Computed values

* argutite (germanium oxide), substitutional Cd on the Ge site (CdGe), net spin 1 μB at charge -1 and 0 μB at charge -2: DD-r²SCAN (remark: such values missed their lab check) relaxation energy (charge -1, from the geometry of charge -2) 0.76 eV, Huang Rhys factor (charge -1, from the geometry of charge -2) 11, effective phonon energy (charge -1, along the -1/-2 configuration coordinate) 62 meV, relaxation energy (charge -2, from the geometry of charge -1) 0.82 eV, Huang Rhys factor (charge -2, from the geometry of charge -1) 11, effective phonon energy (charge -2, along the -1/-2 configuration coordinate) 65 meV
* SiC (4H polytype, (11-20) face, H-covered), reaction AlCH3(g) + H* → AlH(CH3)* (insertion in a surface bond) at a surface Si atom, 1.07 nm² cell: HSE06-D3(BJ)//r²SCAN+rVV10 with a ωB97M-V cluster correction (remark: not checked against measurements) adsorption energy before reaction (negative if bound) -0.55 eV, reaction energy (from the separated reactants to the product) -1.09 eV
* a shorted capacitor of polar (Pca21) Hf0.5Zr0.5O2 (111) between Ir(111) electrodes, 6 cation planes thick, ordered alloy, fcc Ir strained to fit the film, abrupt single-domain model, polarization counted from cubic fluorite, polarized from bottom to top, with one O vacancy in the outermost layer at the top interface, one per 45 Å², neutral cell, planes counted from the interface that the polarization points away from: r²SCAN+rVV10 (remark: not checked against measurements) density of states at the Fermi level in cation plane 1 0.050 per eV per cation, density of states at the Fermi level in cation plane 2 0.0029 per eV per cation, density of states at the Fermi level in cation plane 3 0.00017 per eV per cation, density of states at the Fermi level in cation plane 4 0.00025 per eV per cation, density of states at the Fermi level in cation plane 5 0.0043 per eV per cation, density of states at the Fermi level in cation plane 6 0.085 per eV per cation
* hydroxylated monoclinic HfO2(-111), with 2.3 terminal OH and 2.3 bridging OH per nm², reaction O-H* + O-AlMe(OiPr)* → (O)2Al(OiPr)* + CH4 (later ligand exchange; following O-H* + AlMe2(OiPr) → O-AlMe(OiPr)* + CH4; the grafted Al is bonded to one O and one OH of the surface), 1.31 nm² cell: transition-state theory on ωB97M-V//r²SCAN+rVV10 (remark: r2SCAN+rVV10 missed its lab check on barriers) log10 of the rate constant of crossing the barrier in s⁻¹ (100 °C) -11.4, log10 of the rate constant of crossing the barrier in s⁻¹ (200 °C) -6.2, log10 of the rate constant of crossing the barrier in s⁻¹ (300 °C) -2.8, log10 of the rate constant of crossing the barrier in s⁻¹ (400 °C) -0.5
* clean CuO(111), reaction CuCl2(NH3)* + NH3(g) → CuCl2(NH3)2* at a top Cu atom (originally bonded to 3 O), 1.39 nm² cell: rev-vdW-DF2//r²SCAN+rVV10 (remark: not checked against measurements; a state may be metastable; an electron also moves, which the equation doesn't show; another spin state is close in energy; its electronic state is in doubt; r2SCAN+rVV10 distorts this crystal's cell) reaction energy of the ligand's uptake -0.75 eV
* α-cristobalite SiO<sub>2</sub>(101) surface with a single-silanol density of 4.9 nm⁻², reaction O-GaEt2* + O3 → O-GaEt(CH2CH2-OOOH)* (oxidant's insertion; following O-H* + GaEt3 → O-GaEt2* + C2H6; the grafted Ga is bonded to one O and one OH of the surface), 1.63 nm² cell: RPBE//r²SCAN+rVV10 (remark: not checked against measurements; a higher saddle may lie on the way; a lower path may exist; an electron probably moves on adsorption; one determinant describes ozone poorly; the surface has already gained unpaired spins) activation barrier (from the adsorbed state) 0.81 eV
* NH<sub>2</sub>/NH<sub>3</sub>-terminated AlN(0001) (3:1, one adsorbate on each top Al atom), F atom (no bond to the surface; accepting 2 H bonds from N) of reacted ClF3 (split into ClF2 (with no bond to the surface) and F (on H)), coverage 1.00 per nm²: HSE06 ΔSCF on r²SCAN+rVV10 geometries (remark: its lab check passed, but had no case like this; the slab has an unscreened polarization field; the slab's own field lowers the top's lines by roughly 0.55 eV against the substrate's; other products may be lower) core-level F 1s binding energy (from the vacuum level of the adsorbate-free surface, calibrated to one measured line) 686.61 eV
* •N≡Ga3 dangling bond with an added H, near the interface of HfO<sub>2</sub> on GaN(0001), 1.3 Å into the GaN from interface 2, the N face, (000-1), of GaN against HfO2: r²SCAN (remark: one site in one model; a lower structure may be missing; not checked against measurements) passivation reaction energy (negative if exothermic) exchanging atoms with H2 molecules (Fermi level at mid-gap of GaN) -2.03 eV
* Mo (space group Im-3m), Mn-H pair (Mn on Mo's site and interstitial H), 108-site supercell: PBEsol on rescaled r²SCAN geometries (remark: not checked against measurements; the functionals find different magnetic states) binding energy (of the most stable configuration found, positive if they attract) 0.298 eV
* Ga2In≡As• dangling-bond center near the Al<sub>2</sub>O<sub>3</sub>/In<sub>0.5</sub>Ga<sub>0.5</sub>As(110) interface, 1.1 Å into the In0.5Ga0.5As from interface 2, the lower (110) face of In0.5Ga0.5As against Al2O3, total charge 0, reaction: As-H → bare As + H on a nearby anion: r²SCAN (remark: one path at one site in one model; an end point may not be fully relaxed; the climb out of an intermediate well exceeds this barrier; more than one step, with one saddle converged; not checked against measurements) reverse barrier 0.72 eV
* atomic H on the Si/Ti-terminated C54-TiSi2(131) surface, axes a < b < c, the most weakly bound atom of an adsorbed layer of 9.5 H atoms/nm² (7 per cell), with the others left on the surface, most stable site: rev-vdW-DF2 height of H above the clean surface's top atoms 1.00 Å, distance from H to the nearest Si 1.63 Å, distance from H to the nearest Ti 2.00 Å, distance from H to the nearest other H of the layer 2.35 Å, Bader charge of H -0.58 e
* single tungsten adatom at an A-type step, with its square microfacet, on Ag(111): transition-state theory on r²SCAN+rVV10 (remark: this method missed its lab check on barriers; the adatom is metastable, as it's lower once it enters or rearranges the surface; only a scale, as the barrier is under 3 kT) rate per path of hopping on the terrace (25 °C) 1.3e+11 s⁻¹, rate per path of hopping on the terrace (100 °C) 2e+11 s⁻¹, rate per path of hopping on the terrace (250 °C) 3.2e+11 s⁻¹, rate per path of hopping on the terrace (400 °C) 4.2e+11 s⁻¹
* decomposition of SiH<sub>3</sub>Cl* to SiH<sub>2</sub>Cl* + H* over silicon-terminated CoSi<sub>2</sub>(111) with preadsorbed chlorine (9.9 atoms/nm²), 1.12 nm² cell: rev-vdW-DF2 (remark: the layer has a lower arrangement that the search missed; the surface itself rearranges; the layer rearranges into a higher form than its reference, and a lower one may exist; may include a further rebuilding of the surface; DFT didn't follow the whole path) Si-H distance in the transition state (breaking bond) 2.01 Å, magnitude of the transition state's imaginary frequency (rigid slab) 961 cm-1, net Bader charge on the adsorbate in the transition state -0.17 e, zero-point correction to the forward barrier -0.06 eV
* tetragonal barium titanium oxide, substitutional Ge on the Ti site (GeTi): HSE (remark: the perfect host is probably unstable at 0 K; a further charge may be stable) highest stable charge 1 e, lowest stable charge 0.00 e
* [Al(C<sub>6</sub>H<sub>15</sub>NO<sub>3</sub>)(H<sub>2</sub>O)<sub>5</sub>]³⁺ in aqueous solution, octahedral, singlet, ligand bound by 1 alcohol O, protonated at alcohol O ×2 and amine N; ligand, in any protonation state: triethanolamine: B3LYP-D4/C-PCM with no outer waters highest harmonic wavenumber 3815 cm-1
* interstitial F in amorphous In-Ga-Zn oxide (In:Ga:Zn = 1:3:2): HISS (remark: a learned potential made the glass; not checked against measurements; a lower hop is often missed; one hop doesn't show how mobile it is) standard deviation over sites of the lowest single-hop barrier (charge -1, F moves to another place) 0.39 eV